First-principles data

Task: estimate the transition-state theory with Eckart tunneling on PBE0-D3(BJ)//ωB97X-D3(BJ) result for the gas-phase ligand exchange Ni(tmeda)Cl2 + Si2H6 → NiH(tmeda)Cl + SiH3SiH2Cl (tmeda: tetramethylethylenediamine) (remark: not checked against measurements).
Answer: log10 k at 100 °C (high-pressure limit, k in cm³ molecule⁻¹ s⁻¹) -25.6, log10 k at 200 °C (high-pressure limit, k in cm³ molecule⁻¹ s⁻¹) -23.5, log10 k at 300 °C (high-pressure limit, k in cm³ molecule⁻¹ s⁻¹) -22.0 and log10 k at 400 °C (high-pressure limit, k in cm³ molecule⁻¹ s⁻¹) -21.0

Task: estimate the r2SCAN meta-GGA result for an interstitial Ar atom (Arᵢ) in t-ZrO₂ (remark: this charge state isn't settled).
Answer: minimum Ar–O interatomic distance in charge state -2 2.42 Å

Q: What does rev-vdW-DF2//r²SCAN+rVV10 give for the reaction CH2* → CH* + H* (decomposition of an adsorbed fragment; the group's H moves to a surface Si atom that is bonded to its site) bridging neighbouring atoms of two dimers in one row (Si and Si) on otherwise clean Si(001)-(2×1) surface (2.36 nm² cell) (remark: not checked against measurements)?
A: The energy of reaction to the product, lowest-energy site found is -0.18 eV.

Task: estimate the HSE06 on r²SCAN geometries result for an O atom (bonded to 3 In and 1 Ga at 1.82 to 2.39 Å) in a-In-Ga-O (cation ratio In:Ga = 2:1) (defect-free, quenched sample 2) (remark: such values missed their lab check; a learned potential made the glass).
Answer: C_Q (e²qQ/h) of ¹⁷O -2.32 MHz

Q: What does r2SCAN meta-GGA give for an interstitial F atom complexed with an interstitial H atom (Fᵢ–Hᵢ) in zinc-blende Si₀.₅Ge₀.₅ [#216] (an ordered alloy, charge 0, C3v symmetry)?
A: The H-Ge bond distance at the defect in the 64-site cell with one k-point is 1.575 Å, the F-Si bond distance at the defect in the 64-site cell with one k-point is 1.701 Å and the total spin magnetic moment is 0 μB.

Task: estimate the r²SCAN + transition-state theory with r²SCAN vibrations result for Al₅Mo [#167] (0.2 at.% excess Al) (remark: this method missed its lab check on diffusion in compounds; a lower path may exist).
Answer: local Arrhenius slope −kB ∂ln D/∂(1/T) at 300 °C for net-transport, non-tracer D of Al along c 1.84 eV, log10 D_Al (cm²/s) at 100 °C, ∥ c, net transport, not tracer -26.1, log10 D_Al (cm²/s) at 300 °C, ∥ c, net transport, not tracer -17.4, log10 D_Al (cm²/s) at 400 °C, ∥ c, net transport, not tracer -15.0, pre-exponential factor of the net-transport (non-tracer) diffusion coefficient of Al along the c axis 0.05 cm²/s and activation volume for net-transport (non-tracer) diffusion of Al along the c axis 0.97 atomic volumes

Task: estimate the r²SCAN+rVV10 result for a free-standing (100) slab of tetragonal (P42/nmc) Hf₀.₅Zr₀.₅O₂ with 8 cation layers (indexed on a 3.6 × 3.6 × 5.2 Å cell, Hf and Zr in alternate planes, in-plane lattice relaxed, with areas as cut, bare) (remark: not checked against measurements; the film left that phase as it relaxed, and what it became depends on the search).
Answer: avg. cation Bader charge, cation layer no. 1 from surface, avg. of both faces 2.62 e, avg. cation Bader charge, cation layer no. 2 from surface, avg. of both faces 2.63 e, avg. cation Bader charge, cation layer no. 3 from surface, avg. of both faces 2.64 e and avg. cation Bader charge, cation layer no. 4 from surface, avg. of both faces 2.65 e

Q: What does r2SCAN meta-GGA give for monoclinic (P21/c) Hf0.5Zr0.5O2 with N on 6.25% of the anion sites and compensating vacancies on 3.12% of the O sites (stress-free, one quasi-random Hf16Zr16O58N4 cell) (remark: not checked against measurements)?
A: The shortest pseudocubic lattice parameter is 5.154 Å, the intermediate pseudocubic lattice constant is 5.197 Å and the length of the longest pseudocubic cell edge is 5.325 Å.

Task: estimate the PBEsol ΔSCF on r²SCAN+rVV10 geometries result for a surface Ni atom (bonded to 3 Si, and to N of the adsorbate; level with the adsorbate-free surface's top heavy atom) beside reacted NO (split into N (on Ni and Si) and O (on Si)) on bare, unpassivated NiSi(010) (space group No. 62, Pnma setting, b shortest) (coverage 0.89 per nm²) (remark: its lab check passed, but had no case like this; the thin slab distorts; the surface is metastable, as it has a lower form; other products may be lower).
Answer: ΔEB(Ni 2p3/2) relative to the substrate line -1.06 eV

Q: What does r²SCAN+rVV10 give for an O atom (in O4Ru; bonded to Ru) of reacted RuO4 (split into O3Ru (on Mo) and O (on Mo)) on Mo(110) slab with a p(2×1) array of O adatoms in threefold-coordinated hollows (½ monolayer) (coverage 0.89 per nm²) (remark: other products may be lower)?
A: The O–Ru bond length is 1.65 Å and the height above the topmost non-hydrogen atom of the adsorbate-free surface is 2.6 Å.

Q: What does PBE0-D3(BJ)//ωB97X-D3(BJ) give for the gas-phase dissociative ionization e⁻ + MeSH → CH2SH + H⁺ + 2 e⁻ (parent molecule: methanethiol) (remark: not checked against measurements)?
A: The reaction threshold energy from thermochemistry at 0 K is 17.50 eV.

Task: estimate the PBEsol on r²SCAN+rVV10 geometries result for Sr-doped, O-deficient anatase TiO₂ (1 Sr_Ti + 1 V_O in 16 f.u.) (lowest arrangement found, stress-free, space group Pm, the ideal anatase cell's axes a ≤ b) (remark: not checked against measurements).
Answer: average a-axis dynamical effective charge of oxygen -3.09 e, bb component of the Born effective charge tensor averaged over O sites -2.94 e and average c-axis Born charge of oxygen -2.73 e

Task: estimate the LAK result for Lu₅In₃ [#193] (r2SCAN structure) (remark: a lower, magnetic state may exist).
Answer: a-axis ρ₀λ figure of merit in the constant-mean-free-path approximation 26.5 ×10⁻¹⁶ Ω m², ρλ along the c axis at constant λ 21.3 ×10⁻¹⁶ Ω m² and ρλ product (constant mean free path, from the direction-averaged conductivity) 24.5 ×10⁻¹⁶ Ω m²

Task: estimate the r²SCAN + SOC result for La₃Sn₇ [#65] (r2SCAN structure, axes a < c < b).
Answer: ballistic conductance per unit area across the (001) plane 0.281 ×10¹⁵ S/m², ballistic conductance per unit area across the (100) plane 0.321 ×10¹⁵ S/m², ballistic conductance per unit area across the (010) plane 0.227 ×10¹⁵ S/m², ballistic conductance per unit area across the (110) plane 0.319 ×10¹⁵ S/m², ballistic conductance per unit area across the (101) plane 0.290 ×10¹⁵ S/m² and ballistic conductance per unit area across the (011) plane 0.282 ×10¹⁵ S/m²

Task: estimate the optB88-vdW//rev-vdW-DF2 result for the reaction Ru(CH2CHCHCH2)(PhEt)* + O* → Ru(PhEt)* + CH2CHCHCH2O* on Ru(10-15) (PhEt: ethylbenzene) (remark: this method puts whole depositions too far uphill).
Answer: reaction energy with each species adsorbed separately -0.72 eV

Task: estimate the optB88-vdW//rev-vdW-DF2 result for CH₂NC* → CH₂* + CN* on the Mo/N-terminated β-Mo₂N(001) surface (remark: the same calculation in rev-vdW-DF2 missed its lab check; the program warned about an electronic state).
Answer: barrier height from the adsorbed reactant to the transition state 1.13 eV

Task: estimate the DFT (PBEsol) result for zinc- and silicon-codoped wurtzite AlN, with 8.33% and 8.33% of cation sites occupied, respectively (stress-free, one quasi-random Al40Zn4Si4N48 cell, single domain) (remark: the same calculation in r2SCAN+rVV10 missed its lab check).
Answer: piezo coefficient d33 5.7 pm/V, piezo coefficient d31 -2.4 pm/V, piezo coefficient d15 -3.2 pm/V and d33,f with in-plane substrate clamping, along c 4.20 pm/V

Q: What does DD-r²SCAN + one-dimensional multiphonon theory with HSE06 coupling give for the C vacancy complexed with the Si vacancy (V_C–V_Si) in 4H-SiC (on the quasi-cubic site of C and the quasi-cubic site of Si, net spin 1 μB at charge -1 and 0 μB at charge -2, in a metastable form at charge -2) (remark: such values missed their lab check badly, and real capture can be far faster)?
A: The direct MPE electron capture cross section at room temperature (initial charge -1) is 3.1e-19 cm².

Task: estimate the optB88-vdW//rev-vdW-DF2 result for the reaction Ir(CH₂CHCHCH₂)* + O* → Ir* + CH₂CHCH(CH₂)O* on Ir(111) (remark: the same calculation in rev-vdW-DF2 missed its lab check; the saddle is only one stage's, and another may be higher; a much lower path may exist; DFT didn't follow the whole path).
Answer: activation energy relative to the separately adsorbed reactants 1.86 eV

Task: estimate the B2GP-PLYP-D3(BJ)//ωB97X-D3(BJ) result for the gas-phase dissociation GeMeF → GeF + CH3 (remark: not checked against measurements).
Answer: BDE at 0 K 2.74 eV

Q: What does DFT (PBEsol) give for P42/nmc-phase HfO₂ whose cation sites are 6.25% Gd and whose anion sites are 3.12% F (stress-free, one quasi-random Hf30Gd2O62F2 cell) (remark: not checked against measurements; the tetragonal cell is distorted, and is tetragonal only on average; 4f levels left out)?
A: The calculated electronic band gap (counting any defect levels) is 4.42 eV.

Task: estimate the scalar-relativistic PBE0 result for a pair of neutral Ba atoms in vacuum (lowest electronic state found, relative to the separate atoms) (remark: not checked against measurements).
Answer: interatomic potential energy U(r) at r = 1.4 Å 93.97 eV, interatomic potential energy U(r) at r = 1.5 Å 68.26 eV, interatomic potential energy U(r) at r = 1.6 Å 48.84 eV, interatomic potential energy U(r) at r = 1.8 Å 25.39 eV, interatomic potential energy U(r) at r = 2 Å 12.97 eV and interatomic potential energy U(r) at r = 2.2 Å 6.450 eV

Q: What does ωB97M-V//ωB97X-D3(BJ) give for the gas-phase H-loss channel [AsHCl₂]⁺ → [AsCl₂]⁺ + H (remark: not checked against measurements)?
A: The energy of dissociation at 0 K is 1.32 eV.

Q: What does DD-PBE0 on r²SCAN geometries give for an extra Cu atom in organosilicate glass (SiCOH), CH₂ bridge fraction 25% (charge -1, Fermi level at mid-gap, mean over cells' lowest sites) (remark: not checked against measurements; the glass is a bond-switching model)?
A: The solution energy (atomic Cu reference) is 0.70 eV.